DFT results

When Ni3Al (Cu3Au type, Pm-3m) is measured, the band gap is 0 eV (a metal, no gap). D022 trinickel aluminide was studied in DFT (r2SCAN), where its calculated VBM–CBM gap equals 0.00 eV. STe5Zr4 (C2/m) (biaxial ε_∥ = -1.5%, (010) plane) was studied in DFT (r2SCAN), where its strain energy equals 4.856 meV per atom and its mean in-plane normal stress in the tension-positive convention equals -1.904 GPa. AgH4C2N3Te2 (P21/c) was studied in revPBE0, where its calculated smallest valence-to-conduction band gap at the same k-point equals 4.032 eV. Cd3V (Pm-3m) (uniaxial strain ε = -1% along [110]) was studied in DFT (PBEsol) (remark: not the ground state; doubtful: the cells may be in different spin or electronic states, so their differences needn't come from the stated change), where its volume per atom equals 18.0 Å^3/atom. Within optB88-vdW, Zr2Rh2GaAl (P-6m2) (remark: doubtful: it includes the strain energy of another functional's geometry) is found to have a ΔH_f of -0.78 eV atom⁻¹. Within DFT (r2SCAN), BeNa2P2Sn (P3m1) is found to have a single-crystal elastic constant C13 of 11.45 GPa, a single-crystal elastic constant C33 of 62.38 GPa, a single-crystal elastic constant C44 of 5.14 GPa and a ν_VRH of 0.297. Within DFT (r2SCAN), CsGdS2 (R-3m) is found to have a total magnetic moment per atom of 1.75 μB per atom. Within rSCAN, Al2In3N4Sb (R3m) (under an applied pressure of 1.5 GPa) is found to have a density of electronic states g(E) within roughly 0.2 eV on either side of the Fermi level of 0.116 states/eV per atom. Li4CrFe3O8 (P2/m) was studied in DFT-LDA, where its density of electronic states g(E) within roughly 0.4 eV on either side of the Fermi level equals 0.743 states/eV per atom, its spin polarization P close to the Fermi level equals 5.81 % and its largest atomic spin magnetic moment equals 3.656 Bohr magnetons. okayamalite (B2Ca2O7Si) (uniaxial strain ε = +2% along [100]) was studied in vdW-DF3-opt2, where its calculated smallest valence-to-conduction band gap at the same k-point equals 5.860 eV. Within MACE-MPA-0 (machine-learned potential), Na2Nb2OSe3 (P3m1) is found to have a ΔH_f of -1.12 eV atom⁻¹. Within B3LYP, C17H15NO4 (P1) (+1% biaxial strain in the (001) plane) is found to have a calculated smallest valence-to-conduction band gap at the same k-point of 3.708 eV. GaVO4 (gallium vanadate) (Cmcm) (uniaxial [100] strain of +1.5%, laterally clamped) was studied in DFT (r2SCAN), where its calculated smallest valence-to-conduction band gap at the same k-point equals 3.522 eV. AlCo2Sn2 (P-3m1) was studied in DFT (PBEsol), where its volume per atom equals 15.7 Å^3/atom. Within B3LYP, LuOSi (R-3m) is found to have a calculated VBM–CBM gap of 1.82 eV. Sn5STe4 (R-3m) (at 2 GPa) was studied in PET-OMat-S (machine-learned potential), where its volume per atom equals 29.7 Å^3/atom.